Relaxed structures from a DFT study of the etch step (*Ge)2(*GeH)Ge(OH) + HF(g) → (*Ge)2GeF(OH) + *GeH2 (HF breaking the Ge-Ge dimer bond) on Ge(100)-(2×1), with one OH and one H on each dimer, and every OH on the same side of the row

They can include metastable forms, forms that only their symmetry keeps from distorting, and reference structures, such as a clean host or a free molecule. Many lattices were held, and may come from another functional. Learned potentials proposed many of the starting structures, and made any amorphous part.

A slab (1 F, 56 Ge, 25 H and 4 O atoms), relaxed in r2SCAN+rVV10 with the first 32 atoms held:
86
Lattice="11.3135 0 0 0 11.3135 0 0 0 25" pbc="T T F"
H 3.679 0.85 6.012
H 9.329 0.845 6
H 4.81 1.982 6.005
H 10.466 1.981 6.005
H 0.845 3.673 6
H 6.507 3.678 6.011
H 1.98 4.81 6.005
H 7.639 4.811 6.005
H 3.673 6.502 6
H 9.335 6.507 6.012
H 4.809 7.637 6.005
H 10.467 7.639 6.005
H 0.85 9.335 6.012
H 6.502 9.33 6
H 1.982 10.467 6.005
H 7.637 10.466 6.005
Ge 2.828 0 6.94
Ge 8.485 0 6.94
Ge 0 2.828 6.94
Ge 5.657 2.828 6.94
Ge 2.828 5.657 6.94
Ge 8.485 5.657 6.94
Ge 0 8.485 6.94
Ge 5.657 8.485 6.94
Ge 1.414 1.414 8.354
Ge 7.071 1.414 8.354
Ge 4.243 4.243 8.354
Ge 9.899 4.243 8.354
Ge 1.414 7.071 8.354
Ge 7.071 7.071 8.354
Ge 4.243 9.899 8.354
Ge 9.899 9.899 8.354
Ge 11.296 0.021 9.765
Ge 8.515 2.809 9.763
Ge 2.803 2.852 9.765
Ge 0.014 5.633 9.764
Ge 5.637 5.679 9.763
Ge 2.852 8.472 9.766
Ge 8.461 8.507 9.766
Ge 5.672 11.288 9.763
Ge 4.232 1.406 11.095
Ge 7.086 4.254 11.094
Ge 9.895 7.069 11.102
Ge 1.424 9.912 11.107
Ge 9.909 1.418 11.26
Ge 1.403 4.237 11.26
Ge 4.248 7.076 11.255
Ge 7.065 9.895 11.26
Ge 5.688 2.801 12.433
Ge 2.821 0.017 12.506
Ge 8.478 5.672 12.497
Ge 0.025 8.466 12.456
Ge 11.311 2.829 12.745
Ge 2.817 5.666 12.696
Ge 5.654 8.484 12.733
Ge 8.491 11.31 12.702
Ge 4.313 4.151 13.931
Ge 7.014 1.478 14.019
Ge 9.822 4.325 14.041
Ge 1.348 7.136 14.037
Ge 9.983 9.815 13.975
Ge 4.164 9.97 14.036
Ge 1.475 1.353 14.093
Ge 7.144 7.024 14.078
Ge 6.173 5.076 15.2
Ge 5.168 0.498 15.29
Ge 3.428 2.312 15.259
Ge 7.972 3.332 15.292
Ge 10.809 6.165 15.311
Ge 9.068 7.979 15.298
Ge 2.316 8.99 15.307
Ge 0.515 10.75 15.285
H 5.541 0.146 16.747
H 8.303 2.979 16.75
H 11.197 5.788 16.756
H 2.69 8.611 16.757
O 3.228 3.069 16.896
O 5.623 5.526 16.901
O 8.787 8.669 16.927
O 0.014 11.221 16.947
H 5.004 4.87 17.255
H 10.644 10.616 17.27
H 2.789 2.484 17.524
H 8.39 7.983 17.494
H 6.82 6.011 17.663
F 7.686 6.345 17.975

A slab (1 F, 56 Ge, 25 H and 4 O atoms), relaxed in r2SCAN+rVV10 with the first 32 atoms held:
86
Lattice="11.3135 0 0 0 11.3135 0 0 0 25" pbc="T T F"
H 3.679 0.85 6.012
H 9.329 0.845 6
H 4.81 1.982 6.005
H 10.466 1.981 6.005
H 0.845 3.673 6
H 6.507 3.678 6.011
H 1.98 4.81 6.005
H 7.639 4.811 6.005
H 3.673 6.502 6
H 9.335 6.507 6.012
H 4.809 7.637 6.005
H 10.467 7.639 6.005
H 0.85 9.335 6.012
H 6.502 9.33 6
H 1.982 10.467 6.005
H 7.637 10.466 6.005
Ge 2.828 0 6.94
Ge 8.485 0 6.94
Ge 0 2.828 6.94
Ge 5.657 2.828 6.94
Ge 2.828 5.657 6.94
Ge 8.485 5.657 6.94
Ge 0 8.485 6.94
Ge 5.657 8.485 6.94
Ge 1.414 1.414 8.354
Ge 7.071 1.414 8.354
Ge 4.243 4.243 8.354
Ge 9.899 4.243 8.354
Ge 1.414 7.071 8.354
Ge 7.071 7.071 8.354
Ge 4.243 9.899 8.354
Ge 9.899 9.899 8.354
Ge 11.298 0.019 9.765
Ge 8.517 2.807 9.764
Ge 2.804 2.85 9.764
Ge 0.015 5.632 9.763
Ge 5.64 5.676 9.764
Ge 2.854 8.469 9.768
Ge 8.462 8.506 9.765
Ge 5.673 11.287 9.763
Ge 4.234 1.404 11.096
Ge 7.09 4.252 11.097
Ge 9.897 7.069 11.099
Ge 1.425 9.91 11.108
Ge 9.91 1.413 11.26
Ge 1.403 4.234 11.258
Ge 4.25 7.073 11.255
Ge 7.064 9.892 11.259
Ge 5.689 2.802 12.434
Ge 2.827 0.012 12.508
Ge 8.489 5.666 12.496
Ge 0.025 8.465 12.455
Ge 0.002 2.823 12.743
Ge 2.819 5.66 12.693
Ge 5.657 8.479 12.735
Ge 8.49 11.306 12.701
Ge 4.317 4.151 13.938
Ge 7.014 1.475 14.018
Ge 9.831 4.318 14.041
Ge 1.349 7.132 14.033
Ge 9.982 9.813 13.976
Ge 4.17 9.965 14.041
Ge 1.48 1.35 14.094
Ge 7.152 7.018 14.072
Ge 6.185 5.072 15.199
Ge 5.168 0.499 15.292
Ge 3.43 2.313 15.264
Ge 7.979 3.326 15.291
Ge 10.811 6.163 15.308
Ge 9.071 7.972 15.293
Ge 2.316 8.985 15.306
Ge 0.517 10.747 15.284
H 5.536 0.163 16.754
H 8.29 2.992 16.757
H 11.186 5.802 16.761
H 2.682 8.609 16.758
O 3.243 3.063 16.904
O 5.651 5.525 16.905
O 8.787 8.646 16.928
O 0.018 11.215 16.946
H 5.049 4.861 17.271
H 10.655 10.605 17.272
H 2.808 2.476 17.535
H 8.414 7.946 17.494
H 6.865 5.976 17.658
F 7.742 6.287 17.967

A slab (1 F, 56 Ge, 25 H and 4 O atoms), relaxed in r2SCAN+rVV10 with the first 32 atoms held:
86
Lattice="11.3135 0 0 0 11.3135 0 0 0 25" pbc="T T F"
H 3.679 0.85 6.012
H 9.329 0.845 6
H 4.81 1.982 6.005
H 10.466 1.981 6.005
H 0.845 3.673 6
H 6.507 3.678 6.011
H 1.98 4.81 6.005
H 7.639 4.811 6.005
H 3.673 6.502 6
H 9.335 6.507 6.012
H 4.809 7.637 6.005
H 10.467 7.639 6.005
H 0.85 9.335 6.012
H 6.502 9.33 6
H 1.982 10.467 6.005
H 7.637 10.466 6.005
Ge 2.828 0 6.94
Ge 8.485 0 6.94
Ge 0 2.828 6.94
Ge 5.657 2.828 6.94
Ge 2.828 5.657 6.94
Ge 8.485 5.657 6.94
Ge 0 8.485 6.94
Ge 5.657 8.485 6.94
Ge 1.414 1.414 8.354
Ge 7.071 1.414 8.354
Ge 4.243 4.243 8.354
Ge 9.899 4.243 8.354
Ge 1.414 7.071 8.354
Ge 7.071 7.071 8.354
Ge 4.243 9.899 8.354
Ge 9.899 9.899 8.354
Ge 11.295 0.021 9.763
Ge 2.806 2.849 9.767
Ge 8.506 2.813 9.768
Ge 0.021 5.628 9.761
Ge 5.637 5.678 9.765
Ge 2.859 8.462 9.76
Ge 8.458 8.51 9.761
Ge 5.666 11.298 9.767
Ge 4.232 1.415 11.115
Ge 7.069 4.247 11.11
Ge 9.895 7.065 11.084
Ge 1.433 9.907 11.089
Ge 9.903 1.418 11.255
Ge 1.411 4.236 11.262
Ge 4.246 7.068 11.26
Ge 7.06 9.902 11.253
Ge 0.03 8.463 12.426
Ge 2.814 0.006 12.501
Ge 5.666 2.818 12.481
Ge 8.488 5.666 12.484
Ge 8.478 0.004 12.698
Ge 0.004 2.819 12.732
Ge 2.834 5.651 12.713
Ge 5.644 8.497 12.724
Ge 9.995 9.821 13.931
Ge 6.997 1.471 14.042
Ge 4.298 4.148 14.025
Ge 9.828 4.312 14.027
Ge 7.15 7.036 14.047
Ge 1.354 7.144 14.013
Ge 4.164 9.979 14.045
Ge 1.471 1.341 14.08
Ge 6.23 5.088 15.21
Ge 9.092 7.977 15.236
Ge 5.147 0.508 15.325
Ge 3.362 2.277 15.322
Ge 7.992 3.32 15.296
Ge 10.823 6.158 15.282
Ge 2.3 9 15.297
Ge 0.49 10.752 15.285
H 11.185 5.813 16.743
H 2.671 8.599 16.745
H 5.533 0.121 16.767
H 8.327 3.004 16.76
O 8.844 8.713 16.874
O 11.209 11.126 16.932
O 2.823 2.72 16.96
O 5.877 5.443 17.001
H 5.157 6.077 17.107
H 10.497 10.511 17.162
H 3.61 2.872 17.513
H 8.57 8.066 17.535
H 5.561 4.125 17.658
F 5.358 3.213 17.949

A slab (1 F, 56 Ge, 25 H and 4 O atoms), relaxed in r2SCAN+rVV10 with the first 32 atoms held:
86
Lattice="11.3135 0 0 0 11.3135 0 0 0 25" pbc="T T F"
H 3.679 0.85 6.012
H 9.329 0.845 6
H 4.81 1.982 6.005
H 10.466 1.981 6.005
H 0.845 3.673 6
H 6.507 3.678 6.011
H 1.98 4.81 6.005
H 7.639 4.811 6.005
H 3.673 6.502 6
H 9.335 6.507 6.012
H 4.809 7.637 6.005
H 10.467 7.639 6.005
H 0.85 9.335 6.012
H 6.502 9.33 6
H 1.982 10.467 6.005
H 7.637 10.466 6.005
Ge 2.828 0 6.94
Ge 8.485 0 6.94
Ge 0 2.828 6.94
Ge 5.657 2.828 6.94
Ge 2.828 5.657 6.94
Ge 8.485 5.657 6.94
Ge 0 8.485 6.94
Ge 5.657 8.485 6.94
Ge 1.414 1.414 8.354
Ge 7.071 1.414 8.354
Ge 4.243 4.243 8.354
Ge 9.899 4.243 8.354
Ge 1.414 7.071 8.354
Ge 7.071 7.071 8.354
Ge 4.243 9.899 8.354
Ge 9.899 9.899 8.354
Ge 11.295 0.022 9.765
Ge 8.515 2.81 9.763
Ge 2.804 2.851 9.767
Ge 0.014 5.633 9.765
Ge 5.636 5.68 9.764
Ge 2.852 8.472 9.765
Ge 8.461 8.506 9.766
Ge 5.672 11.287 9.762
Ge 4.232 1.403 11.097
Ge 7.086 4.255 11.095
Ge 9.894 7.068 11.102
Ge 1.423 9.911 11.105
Ge 9.907 1.419 11.261
Ge 1.402 4.235 11.26
Ge 4.247 7.077 11.256
Ge 7.062 9.894 11.258
Ge 5.691 2.798 12.433
Ge 2.818 0.015 12.508
Ge 8.477 5.673 12.499
Ge 0.026 8.463 12.453
Ge 11.31 2.828 12.747
Ge 2.816 5.665 12.696
Ge 5.652 8.485 12.735
Ge 8.488 11.31 12.698
Ge 4.314 4.148 13.927
Ge 7.013 1.474 14.023
Ge 9.818 4.322 14.043
Ge 1.344 7.132 14.037
Ge 9.982 9.814 13.963
Ge 4.159 9.965 14.039
Ge 1.473 1.353 14.099
Ge 7.141 7.026 14.081
Ge 6.169 5.074 15.2
Ge 5.164 0.494 15.291
Ge 3.43 2.313 15.259
Ge 7.969 3.33 15.296
Ge 10.801 6.167 15.31
Ge 9.066 7.986 15.292
Ge 2.308 8.988 15.31
Ge 0.505 10.746 15.284
H 5.534 0.151 16.751
H 8.296 2.983 16.757
H 11.185 5.799 16.759
H 2.683 8.612 16.76
O 3.253 3.081 16.895
O 5.601 5.517 16.896
O 8.798 8.692 16.917
O 11.295 11.196 16.943
H 4.979 4.859 17.241
H 10.602 10.589 17.243
H 2.826 2.5 17.535
H 8.383 8.021 17.488
H 6.78 6.037 17.661
F 7.638 6.393 17.97

A slab (1 F, 56 Ge, 25 H and 4 O atoms), relaxed in r2SCAN+rVV10 with the first 32 atoms held:
86
Lattice="11.3135 0 0 0 11.3135 0 0 0 25" pbc="T T F"
H 3.679 0.85 6.012
H 9.329 0.845 6
H 4.81 1.982 6.005
H 10.466 1.981 6.005
H 0.845 3.673 6
H 6.507 3.678 6.011
H 1.98 4.81 6.005
H 7.639 4.811 6.005
H 3.673 6.502 6
H 9.335 6.507 6.012
H 4.809 7.637 6.005
H 10.467 7.639 6.005
H 0.85 9.335 6.012
H 6.502 9.33 6
H 1.982 10.467 6.005
H 7.637 10.466 6.005
Ge 2.828 0 6.94
Ge 8.485 0 6.94
Ge 0 2.828 6.94
Ge 5.657 2.828 6.94
Ge 2.828 5.657 6.94
Ge 8.485 5.657 6.94
Ge 0 8.485 6.94
Ge 5.657 8.485 6.94
Ge 1.414 1.414 8.354
Ge 7.071 1.414 8.354
Ge 4.243 4.243 8.354
Ge 9.899 4.243 8.354
Ge 1.414 7.071 8.354
Ge 7.071 7.071 8.354
Ge 4.243 9.899 8.354
Ge 9.899 9.899 8.354
Ge 11.292 0.02 9.764
Ge 2.829 2.843 9.766
Ge 8.507 2.803 9.768
Ge 0.006 5.646 9.763
Ge 5.632 5.681 9.766
Ge 2.852 8.457 9.761
Ge 8.473 8.484 9.767
Ge 5.673 11.31 9.758
Ge 4.278 1.438 11.138
Ge 7.065 4.244 11.099
Ge 9.884 7.047 11.148
Ge 1.417 9.894 11.089
Ge 1.418 4.247 11.211
Ge 7.069 9.898 11.207
Ge 9.895 1.407 11.262
Ge 4.241 7.07 11.265
Ge 5.702 2.86 12.544
Ge 8.457 5.604 12.532
Ge 0.006 8.485 12.481
Ge 2.853 11.299 12.452
Ge 0.02 2.853 12.668
Ge 2.797 5.648 12.698
Ge 5.657 8.527 12.683
Ge 8.453 11.286 12.688
Ge 1.486 1.341 13.951
Ge 4.238 4.149 14.037
Ge 9.858 4.272 14.04
Ge 1.344 7.144 14.034
Ge 7.154 7.077 13.995
Ge 9.964 9.845 14.017
Ge 4.175 9.976 14.034
Ge 7.025 1.451 14.051
Ge 0.567 10.793 15.222
Ge 5.142 0.511 15.314
Ge 3.323 2.25 15.289
Ge 5.591 5.745 15.291
Ge 10.808 6.151 15.294
Ge 9.057 7.961 15.278
Ge 2.319 9.001 15.29
Ge 8.651 2.656 15.407
H 9.703 1.607 15.801
O 4.536 6.948 16.098
H 8.062 3.252 16.68
F 6.408 4.988 16.661
H 5.493 0.137 16.769
H 11.166 5.807 16.757
H 3.997 6.536 16.786
H 2.598 8.726 16.781
O 0.295 0.13 16.89
O 2.79 2.745 16.932
O 8.691 8.559 16.938
H 2.1 2.143 17.245
H 11.045 10.863 17.416
H 8.207 7.903 17.454

A slab (1 F, 56 Ge, 25 H and 4 O atoms), relaxed in r2SCAN+rVV10 with the first 32 atoms held:
86
Lattice="11.3135 0 0 0 11.3135 0 0 0 25" pbc="T T F"
H 3.678 0.85 6.012
H 9.329 0.845 6
H 4.81 1.982 6.005
H 10.466 1.981 6.005
H 0.845 3.673 6
H 6.507 3.678 6.011
H 1.98 4.81 6.005
H 7.639 4.81 6.005
H 3.673 6.502 6
H 9.335 6.507 6.012
H 4.809 7.638 6.005
H 10.467 7.639 6.005
H 0.85 9.335 6.012
H 6.502 9.33 6
H 1.982 10.467 6.005
H 7.637 10.466 6.005
Ge 2.828 0 6.94
Ge 8.485 0 6.94
Ge 0 2.828 6.94
Ge 5.657 2.828 6.94
Ge 2.828 5.657 6.94
Ge 8.485 5.657 6.94
Ge 0 8.485 6.94
Ge 5.657 8.485 6.94
Ge 1.414 1.414 8.354
Ge 7.071 1.414 8.354
Ge 4.243 4.243 8.354
Ge 9.899 4.243 8.354
Ge 1.414 7.071 8.354
Ge 7.071 7.071 8.354
Ge 4.243 9.899 8.354
Ge 9.899 9.899 8.354
Ge 11.291 0.021 9.765
Ge 2.83 2.841 9.768
Ge 8.509 2.803 9.768
Ge 0.006 5.643 9.763
Ge 5.633 5.68 9.767
Ge 2.852 8.459 9.762
Ge 8.473 8.484 9.769
Ge 5.672 11.309 9.758
Ge 4.277 1.433 11.141
Ge 7.07 4.243 11.1
Ge 9.884 7.044 11.147
Ge 1.419 9.896 11.093
Ge 1.415 4.243 11.213
Ge 7.068 9.901 11.208
Ge 9.897 1.409 11.264
Ge 4.241 7.07 11.264
Ge 5.711 2.852 12.54
Ge 8.457 5.606 12.536
Ge 0.009 8.482 12.476
Ge 2.848 11.303 12.463
Ge 0.018 2.852 12.679
Ge 2.796 5.647 12.695
Ge 5.654 8.532 12.682
Ge 8.454 11.287 12.689
Ge 1.484 1.343 13.971
Ge 4.247 4.148 14.019
Ge 1.344 7.142 14.034
Ge 7.152 7.084 13.994
Ge 9.969 9.841 14.006
Ge 4.172 9.976 14.04
Ge 7.03 1.449 14.059
Ge 9.854 4.272 14.05
Ge 0.557 10.786 15.23
Ge 5.144 0.51 15.317
Ge 3.333 2.264 15.286
Ge 5.597 5.738 15.28
Ge 10.807 6.153 15.297
Ge 9.059 7.966 15.275
Ge 2.316 8.998 15.295
Ge 8.654 2.651 15.422
H 9.712 1.6 15.795
O 4.538 6.924 16.107
F 6.427 4.966 16.635
H 8.075 3.233 16.705
H 5.498 0.134 16.772
H 11.169 5.813 16.761
H 3.976 6.494 16.764
H 2.598 8.717 16.785
O 0.248 0.082 16.905
O 2.822 2.808 16.922
O 8.707 8.585 16.931
H 2.156 2.206 17.281
H 10.957 10.817 17.386
H 8.232 7.935 17.463
